Simulation summary

According to r²SCAN, a thin (10-10)-oriented layer of FeGa2Al6 (~12 Å thick, indexed on the ordered crystal's axes, outermost Al replaced by In) has an electronic density of states near the Fermi level (within about 0.2 eV) of 0.347 states/eV per atom, a spin polarization around the Fermi energy of -11.94 % and a largest atomic spin magnetic moment of 1.122 μB.
At the r²SCAN+D3(BJ) level, a two-dimensional crystal of monoclinic WReS3Se (Cm) (3L) shows an electronic density of states near the Fermi level (within about 0.2 eV) of 0.458 states/eV per atom.
At the WC level, hexagonal HfTiSi (P-62m) shows an electronic density of states near the Fermi level (within about 0.2 eV) of 0.527 states/eV per atom.
At the r²SCAN level, the orthorhombic Co2Pt6Ni (010) surface (Fmmm) (thickness t = 11.2 Å) shows an electronic density of states near the Fermi level (within about 0.2 eV) of 0.847 states/eV per atom, a spin polarization around the Fermi energy of -50.47 % and a largest atomic spin magnetic moment of 2.252 μB.